- Ag2In3 (space group No. 12), pressurized to 0.5 GPa: PBEsol (remark: doubtful: the k-mesh, or the interpolation on it, may be too coarse) D(E) averaged from about 0.2 eV below to about 0.2 eV above E_F 0.359 states/eV per atom
- rock-salt LaSb (space group Fm-3m): PBE (remark: doubtful) D(E) averaged from about 0.2 eV below to about 0.2 eV above E_F 0.133 states/eV per atom
- ZrTiN2 (space group No. 123), +0.75% (100) biaxial strain: PBEsol D(E) averaged from about 0.2 eV below to about 0.2 eV above E_F 0.411 states/eV per atom, average electron speed at the Fermi level 7.381 10⁵ m/s, E_strained − E_unstrained 2.103 meV/atom, direction-averaged in-plane stress σ_ip (positive for tension) 4.091 GPa
- IrCuAl2 (space group No. 123), -3% (100) biaxial strain: LDA D(E) averaged from about 0.2 eV below to about 0.2 eV above E_F 0.342 states/eV per atom
- GeSb2Se2Te2 (space group R-3m), at 1 GPa: revTPSS D(E) averaged from about 0.2 eV below to about 0.2 eV above E_F 0.450 states/eV per atom
- SrCuGaP2 (space group No. 119), lattice fixed to that of BaCuGaP2: WC (remark: doubtful) D(E) averaged from about 0.2 eV below to about 0.2 eV above E_F 0.068 states/eV per atom
- Hf3ZrN2 (space group Amm2): PBEsol D(E) averaged from about 0.2 eV below to about 0.2 eV above E_F 0.436 states/eV per atom
- SnGe7 (space group Pmm2): r²SCAN (remark: doubtful) D(E) averaged from about 0.2 eV below to about 0.2 eV above E_F 0.013 states/eV per atom
- TaSn2Se6 (space group No. 164): rev-vdW-DF2 D(E) averaged from about 0.2 eV below to about 0.2 eV above E_F 0.268 states/eV per atom
- TaWNbP3 (space group No. 156): PBE D(E) averaged from about 0.2 eV below to about 0.2 eV above E_F 0.353 states/eV per atom
- HfMoN (space group No. 156): WC D(E) averaged from about 0.2 eV below to about 0.2 eV above E_F 0.307 states/eV per atom, average electron speed at the Fermi level 5.776 10⁵ m/s
- MgAl2CGe (space group P3m1), +2.4% uniaxial strain along [0001]: SCAN D(E) averaged from about 0.2 eV below to about 0.2 eV above E_F 0.161 states/eV per atom
- Na3Pb2 (space group No. 12), shear strain of +4.5% between the [001] and [010] directions: rVV10 (remark: doubtful) D(E) averaged from about 0.2 eV below to about 0.2 eV above E_F 0.313 states/eV per atom
- Ir2Pd (space group I4/mmm), -2% uniaxial strain along [001]: SCAN D(E) averaged from about 0.2 eV below to about 0.2 eV above E_F 1.142 states/eV per atom
- Hf2TaSe6 (space group P-3m1): rev-vdW-DF2 D(E) averaged from about 0.2 eV below to about 0.2 eV above E_F 0.299 states/eV per atom
- Ca2Hf2SiCl5 (space group No. 71), lattice fixed to that of Sr2Hf2SiCl5: PBE (remark: doubtful) D(E) averaged from about 0.2 eV below to about 0.2 eV above E_F 0.264 states/eV per atom
- Fe5Co4Pd (space group No. 123): PBEsol (remark: doubtful) D(E) averaged from about 0.2 eV below to about 0.2 eV above E_F 0.737 states/eV per atom
- α-ZrSi (space group Pnma): r²SCAN D(E) averaged from about 0.2 eV below to about 0.2 eV above E_F 0.249 states/eV per atom
- ZrCl3 (space group P63/mcm), +1.6% biaxial strain in the (0001) plane: LDA (remark: doubtful: the k-points may have missed a band edge, or a crossing of bands) D(E) averaged from about 0.2 eV below to about 0.2 eV above E_F 0.358 states/eV per atom
- Ti2Sn (space group No. 194), +1% (0001) biaxial strain: TPSS (remark: doubtful) D(E) averaged from about 0.2 eV below to about 0.2 eV above E_F 0.585 states/eV per atom
- hexagonal PtPb: PBEsol D(E) averaged from about 0.2 eV below to about 0.2 eV above E_F 0.487 states/eV per atom, average electron speed at the Fermi level 7.935 10⁵ m/s, free-carrier plasma energy averaged over all directions 6.716 eV, free-carrier plasma energy in the ab plane 7.314 eV, c-axis unscreened plasma energy 5.322 eV, orientation-averaged ρλ product 9.914 10⁻¹⁶ Ω m²
- wilkmanite (trinickel tetraselenide) (space group No. 12): BLYP D(E) averaged from about 0.2 eV below to about 0.2 eV above E_F 0.693 states/eV per atom
- gold: r²SCAN (remark: doubtful) D(E) averaged from about 0.2 eV below to about 0.2 eV above E_F 0.269 states/eV per atom
- VMoN2 (space group P63/mmc): PBE D(E) averaged from about 0.2 eV below to about 0.2 eV above E_F 0.308 states/eV per atom